First-principles data

1. BaMgSbH [P3m1, No. 156]: r2SCAN+rVV10 formation energy -0.92 eV per atom
2. NiRhO₂ [Pmmm, No. 47]: r2SCAN+U formation energy -0.85 eV per atom
3. VWCr2 [P4/mmm]: r2SCAN meta-GGA formation energy 0.06 eV per atom
4. orthorhombic neodymium pentaphosphate: r2SCAN meta-GGA formation energy -2.53 eV per atom
5. MoFeB [Cmcm, No. 63]: r2SCAN meta-GGA formation energy -0.32 eV per atom
6. Zr₃Mn [Cmcm, No. 63]: r2SCAN meta-GGA formation energy 0.01 eV per atom
7. Y₂Te₂Se [Ibam, No. 72]: r2SCAN+rVV10 formation energy -1.77 eV per atom
8. Y₁₂Ni₆Si [Im3̄, No. 204]: r2SCAN meta-GGA formation energy -0.33 eV per atom
9. Y5CoTe2 [Pnma]: r2SCAN+rVV10 formation energy -0.83 eV per atom
10. Na₂CaWF₈ [Pmmm, No. 47]: r2SCAN+U formation energy -3.22 eV per atom
11. Li5GaO4 [Pmmn]: r2SCAN meta-GGA formation energy -2.09 eV per atom
12. La₄Mg₃In [R3̄m, No. 166]: r2SCAN meta-GGA formation energy -0.26 eV per atom